Simulation summary

## Sc2CsRbS4 in P-6m2, hexagonal
HSE06 results
calculated smallest direct gap: 3.541 eV

## Rb2AgRhF6 in Fm-3m
mBJ results
calculated smallest direct gap: 3.166 eV

## Cd4SSe2Te in R3m, rhombohedral, (10-10) plane strained biaxially by +2%, remaining dimensions unchanged
HISS results
calculated smallest direct gap: 1.008 eV
strain energy E_s: 8.398 meV/atom
avg. in-plane stress (+ = tension): 2.220 GPa

## PbCa3S4 in P4/mmm, tetragonal, pressurized to 6 GPa
DD-RSH-CAM results
calculated smallest direct gap: 1.562 eV

## TlRbI2 in R3m, rhombohedral
LDA results
calculated smallest direct gap: 2.504 eV

## TaCoCuAl in F-43m
PBEsol results
remark: doubtful: the gap is so narrow that the bands may be crossed or inverted
calculated smallest direct gap: 0.704 eV

## SrAg2S2 in I41/amd
M08-SO results
calculated smallest direct gap: 4.855 eV

## Ga2In2S3Se in Cm, monoclinic, +1% biaxial strain parallel to (100)
HSE06+D3(BJ) results
calculated smallest direct gap: 1.614 eV
strain energy E_s: 1.656 meV/atom
avg. in-plane stress (+ = tension): 1.095 GPa

## Ga7Sb5As2 in R3m, rhombohedral
HSE06 results
calculated smallest direct gap: 0.179 eV

## Al2GaP3 in P3m1, trigonal, -2.4% uniaxial deformation along [0001], cell otherwise fixed
HSE06 results
calculated smallest direct gap: 2.853 eV

## Al3Ga2InSb6 in Pmm2, orthorhombic
HSE06 results
calculated smallest direct gap: 1.152 eV

## GaCuSTe in I212121, orthorhombic, cell parameters taken from CuAlSTe
revM11 results
calculated smallest direct gap: 5.861 eV

## Cd2Ta2O7 in Fd-3m
optPBE-vdW results
calculated smallest direct gap: 2.388 eV

## ordered Sc0.25Al0.75N in Amm2, orthorhombic, pressurized to 10 GPa
HSE06 results
calculated smallest direct gap: 4.470 eV

## SrSF6 in C2/m, monoclinic
HSE06 results
calculated smallest direct gap: 5.362 eV

## ordered Sn0.125Si0.875 in Cm, monoclinic, +0.8% biaxial strain parallel to (001)
GW (G0W0@HSE06) results
calculated smallest direct gap: 1.199 eV